lone rhodium adatom on suspended monolayer 1H-MoTe2 with one oxygen dopant replacing an Te atom of the upper face | r²SCAN+rVV10 (remark: not checked against measurements; a trap on the path costs more to leave; from below, a trap on the path costs more to leave) | through-sheet diffusion barrier from above, starting at the landing site 0.52 eV | through-sheet diffusion barrier from below, starting at the landing site 0.60 eV
β-Si3N4, C in an interstitial position (C_{i}), charge -1, spin 1/2, about Cs symmetry, nucleus: Si with 5 N at 1.76 to 1.94 Å, 1.9 Å from the atom with the most spin | HSE06 (remark: the isotropic part lacks core polarization) | ²⁹Si principal hyperfine coupling constant (smallest in magnitude) 22.8 MHz | middle principal silicon-29 HFC value by magnitude 23.3 MHz | largest-magnitude principal component of A(²⁹Si) 23.9 MHz
a-InGaZnO4 (low density, 5.53 g/cc), O atom (bonded to 1 In and 2 Ga at 1.86 to 2.17 Å), sample 2, generated by quenching, no defect introduced | r²SCAN with semicore states (remark: such values missed their lab check; a learned potential made the glass) | nuclear quadrupole coupling constant C_Q of ¹⁷O 3.62 MHz
amorphous phase of In-Ga-Zn-O with 10:1:1 cation stoichiometry, 14 O atoms (those within 4 Å of the defect) at interstitial H (charge -1; as H on metal; nearest metals In at 1.8 Å, In at 1.9 Å, Ga at 3.1 Å, Ga at 3.3 Å and In at 3.3 Å) | r2SCAN (remark: not checked against measurements; a learned potential made the glass; usually not the lowest form at this charge; includes a lasting rearrangement of the glass; without the cell's charged background, about 0.2 eV higher per unit of positive charge) | mean O 1s binding energy shift in the initial-state approximation, relative to the same atoms without the defect -0.02 eV
amorphous phase of In-Ga-Zn-O with 2:1:1 cation stoichiometry, O atom (of a hydroxyl; neighbours Zn at 2.11 Å (which has 4 O), In at 2.22 Å (4 O), In at 2.26 Å (7 O); H at 0.967 Å; 0.97 Å from the defect) at interstitial H (charge -1; as a hydroxyl; nearest metals Ga at 2.4 Å, In at 2.5 Å, In at 2.6 Å, Zn at 2.7 Å and In at 3.0 Å) | r2SCAN (remark: such values missed their lab check; a learned potential made the glass; it may ionize in a larger cell; metals trap two of the electrons, and in HSE06 such forms are almost never as stable as charge +1) | nuclear quadrupole coupling constant C_Q of ¹⁷O -5.60 MHz | EFG tensor asymmetry 0.62
a-Ga-Zn-O (cation ratio Ga:Zn = 1:1), Zn atom (neighbours O at 1.97, 2.00, 2.04, 2.11 and 2.24 Å; nearest metal Ga at 2.86 Å), sample 2, generated by quenching, no defect introduced | r²SCAN ΔSCF (remark: not checked against measurements; a learned potential made the glass) | zinc 2p core-level binding energy minus its mean value in the film without defects -0.53 eV
gas-phase ion-pair formation e⁻ + SiEtCl3 → SiEtCl2⁺ + Cl⁻ + e⁻ | PBE0-D3(BJ)//ωB97X-D3(BJ) (remark: not checked against measurements) | Eth (thermochemical, 0 K) 8.38 eV
SiO2, O recoil, α-quartz phase, one run, 17.2 eV primary knock-on atom with 2 bonds to Si, 180 atoms, T = 0 K, initial velocity along [1 -0.75 -0.25 0.2] at 66° to one of its bond vectors, aimed 1.4 Å off the O atom 3.0 Å ahead | r²SCAN molecular dynamics (remark: may be off, as a trajectory didn't conserve energy well) | PKA displacement at t = 29 fs 2.74 Å | PKA displacement at t = 41.4 fs 3.26 Å | PKA displacement at t = 64.2 fs 3.69 Å | PKA displacement at t = 94.18 fs 3.92 Å | PKA displacement at t = 138.39 fs 3.64 Å | PKA displacement at t = 207.98 fs 3.36 Å
bare Ir(111), C atom (in C6H14NSi; bonded to H, N and 2 C; one of 2 alike) of reacted SiH3(NiPr2) (split into C6H14NSi (on Ir) and 3 × H (on Ir)), coverage 0.98 per nm² | r²SCAN ΔSCF on r²SCAN+rVV10 geometries (remark: not checked against measurements; other products may be lower) | initial-state part of the C 1s shift (relative to C bonded to H, N and 2 C in gaseous SiH3(NiPr2), after adding the adsorbate-free surface's work function) 1.46 eV
a-In-Zn-O (cation ratio In:Zn = 1:3), O atom (bonded to 4 Zn; 3.37 Å from the defect) at an O vacancy (charge +2; the missing O was bonded to 1 In and 3 Zn; nearest metals In at 2.1 Å, Zn at 2.3 Å, Zn at 2.7 Å, Zn at 3.1 Å and Zn at 3.2 Å) | r2SCAN (remark: such values missed their lab check; a learned potential made the glass) | nuclear quadrupole coupling constant C_Q of ¹⁷O 1.96 MHz | EFG tensor asymmetry 0.27
SrHfO3 with the perovskite structure, (001) film, +1% biaxial epitaxial strain, Pnma | PBEsol (remark: not checked against measurements) | wavenumber of the lowest-lying optic mode at the Brillouin-zone centre (20-atom cell, no LO–TO splitting) 80 cm^-1 | highest Γ-point optical phonon frequency (20-atom cell, without LO-TO splitting) 799 cm^-1
polar o-HfO2 with 6.25% of the cations replaced by Sc and 1.56% of the O sites left vacant as compensation, zero stress, single Hf30Sc2O63 SQS, homogeneous polarization switching via Pbcm, O ions crossing the cation planes | r²SCAN+rVV10 | mean anion travel with respect to the cation sublattice 0.699 Å | Z* of an anion averaged over its travel -2.03 e
amorphous HfO2 with 6.7 OH per nm², reaction AsH3 → AsH2* + H*, 1.19 nm² cell | r²SCAN+rVV10 (remark: this method missed its lab check on barriers; one patch of a glass that a learned potential made) | energy barrier with respect to the adsorbed state 1.99 eV | saddle-point energy relative to the isolated reactants 1.46 eV
wurtzite AlN doped with 8.33% Sc on the cation sites, (0001)-oriented film at +1% epitaxial strain, biaxial, one Al44Sc4N48 special quasirandom structure, uniform switching through the hexagonal layered (h-BN-type) phase | HSE06 on r²SCAN+rVV10 geometries | computed energy band gap (at the transition state) 3.87 eV
Y on Al's site in a stack of amorphous Al2O3 between TiN(001) electrodes with 5.2 more O per nm², 3.6 Å from the electrode's outer plane at interface 1, in the amorphous Al2O3, at a site bonded to 1 N + 5 O, 8.6×10¹³ per cm² | LAK (remark: one site in one model; the defect moves or rebonds away from this site) | electron transfer to the electrode from the defect (QTAIM/Bader), number of electrons -0.15 | atoms-in-molecules (AIM) net charge on the yttrium atom 2.31 e
fluorite CaF2, Sn replacing Ca (Sn_{Ca}) | HSE06 (remark: the host's gap may be too narrow) | (+2/0) thermodynamic transition level above the valence band edge 4.39 eV | (+2/0) thermodynamic transition level below the conduction band edge 5.05 eV | (0/−2) thermodynamic transition level above the valence band edge 8.31 eV | (0/−2) thermodynamic transition level below the conduction band edge 1.14 eV | (−2/−3) thermodynamic transition level above the valence band edge 8.48 eV | (−2/−3) thermodynamic transition level below the conduction band edge 0.96 eV